{"formula": "Y₂Ir₃CuAl₄", "sg": "No. 115", "case": "193Ir Mössbauer effect", "xc": "DFT (r2SCAN)", "mean isomer shift against Ir metal [mm/s]": 1.49}
{"formula": "Mg₂RuIrSn₄", "sg": "No. 38", "xc": "DFT (r2SCAN)", "shear modulus [GPa]": 42.7, "Young's modulus [GPa]": 112, "Poisson ratio": 0.32, "density [g/cm³]": 8.32, "hydrostatic bulk modulus [GPa]": 101, "universal anisotropy index": 0.72}
{"formula": "Sr₂Pt₃InSn₄", "sg": "No. 115", "xc": "DFT (r2SCAN)", "states at Fermi level with spin-orbit coupling [per eV per atom]": 0.38}
{"formula": "Li₃Fe₂(AsO₄)₃", "sg": "No. 14", "xc": "r2SCAN+U shifted to the HSE06 gap", "refractive index at long wavelengths": 1.82, "electronic permittivity": 3.30, "refractive index at 589 nm": 1.86, "birefringence at long wavelengths": 0.025, "birefringence at 589 nm": 0.028, "Abbe number": 25}
{"formula": "PuOF₂", "sg": "No. 15", "xc": "r2SCAN+U", "theoretical band gap [eV]": 1.53}
{"formula": "Ca₂SeBr₂", "sg": "No. 164", "xc": "r2SCAN+rVV10", "distance to the next valence band [eV]": 0.00}
{"formula": "LaGaV₂O₈", "sg": "No. 164", "xc": "DFT (r2SCAN)", "electron density of states mass [m_e]": 11, "effective density of conduction states at 300 K [per cm³]": 9.5e+20, "distance to the next conduction band [eV]": 0.05, "hole mass [m_e]": 2.1, "hole density of states mass [m_e]": 3.3, "effective density of valence states at 300 K [per cm³]": 1.5e+20}
{"formula": "Ti₂W₂C₃", "sg": "No. 12", "xc": "DFT (r2SCAN)", "bulk modulus [GPa]": 262}
{"formula": "Tb₂NpN₄", "sg": "No. 55", "xc": "r2SCAN shifted to the HSE06 gap", "refractive index at long wavelengths": 2.71, "electronic permittivity": 7.35, "refractive index at 589 nm": 2.87, "birefringence at long wavelengths": 0.057, "birefringence at 589 nm": 0.048, "onset of direct absorption at 1 per μm [eV]": 2.89}
{"formula": "Fr₂RbScI₆", "sg": "No. 225", "xc": "r2SCAN+rVV10 shifted to the HSE06 gap", "onset of direct absorption at 10 per μm [eV]": 3.98, "direct absorption at 589 nm [per μm]": 0.00, "efficiency of an ideal solar cell 0.5 μm thick by direct absorption [%]": 0.4}
{"formula": "K₂CaEuSb₂", "sg": "No. 115", "xc": "r2SCAN+rVV10", "largest spin moment within a sphere [μB]": 6.91}
{"formula": "RbPb3Br7", "sg": "C2/m", "xc": "DFT (r2SCAN)", "r2SCAN gap without the coupling [eV]": 2.92}
{"formula": "Sr₂CuPtO₆", "sg": "No. 148", "xc": "DFT (r2SCAN)", "magnetic moment [μB per atom]": 0.30}
{"formula": "Cs₄TeO₅", "sg": "No. 79", "xc": "r2SCAN shifted to the HSE06 gap", "onset of direct absorption at 1 per μm [eV]": 4.11, "theoretical onset above band gap [eV]": 0.63, "onset of direct absorption at 10 per μm [eV]": 4.65, "direct absorption at 589 nm [per μm]": 0.00, "efficiency of an ideal solar cell 0.5 μm thick by direct absorption [%]": 0.1}
{"formula": "BiSc₂MoO₈", "sg": "No. 65", "xc": "DFT (r2SCAN)", "mean Bader charge (Bi) [e]": 2.35, "mean Bader charge (Sc) [e]": 2.15, "mean Bader charge (Mo) [e]": 2.86, "mean Bader charge (O) [e]": -1.19}
{"formula": "Ba₃Sr₂Si₂N₆", "sg": "No. 15", "xc": "DFT (r2SCAN)", "bulk over shear modulus": 2.37, "longitudinal sound speed [km/s]": 4.99, "transverse sound speed [km/s]": 2.59, "mean sound speed [km/s]": 2.90, "Debye temperature [K]": 329, "minimum lattice thermal conductivity [W/(m K)]": 0.82}
{"formula": "HfIrGa", "sg": "Pnma", "xc": "DFT (r2SCAN)", "absorption of a small sphere in water (400 to 700 nm) [μm²/μm³]": 13, "absorption of a small sphere in water (700 to 1350 nm) [μm²/μm³]": 5.5}
{"formula": "CdAsP", "sg": "No. 24", "xc": "r2SCAN shifted to the HSE06 gap", "theoretical onset above band gap [eV]": 0.87, "onset of direct absorption at 10 per μm [eV]": 2.40, "direct absorption at 589 nm [per μm]": 2.7, "efficiency of an ideal solar cell 0.5 μm thick by direct absorption [%]": 12.7}
{"formula": "Rb2CN2", "sg": "C2/m", "xc": "DFT (r2SCAN)", "formation energy [eV per atom]": -0.56}
{"formula": "V2InC", "sg": "R-3m", "xc": "DFT (r2SCAN)", "electrons per atom (filled shells, C 2p)": 3.3, "band centre from the Fermi level (filled shells, C 2p) [eV]": -4.61}
{"formula": "La₄Rh₇P₆", "sg": "No. 229", "xc": "DFT (r2SCAN)", "mean Bader basin volume (La) [Å³]": 18.6, "mean Bader basin volume (Rh) [Å³]": 17.2, "mean Bader basin volume (P) [Å³]": 17.9}
{"formula": "Ac4IrBr5", "sg": "Immm", "xc": "r2SCAN+rVV10", "colour CIELAB (L*)": 50, "colour CIELAB (a*)": 5, "colour CIELAB (b*)": -1, "colour CIELAB (C*)": 5}
{"formula": "La4ZnSn8", "sg": "Pmm2", "xc": "DFT (r2SCAN)", "states at the Fermi level [per eV per atom]": 0.32}
{"formula": "LaRuGeSi2", "sg": "I4mm", "xc": "DFT (r2SCAN)", "states at the Fermi level [per eV per atom]": 0.38}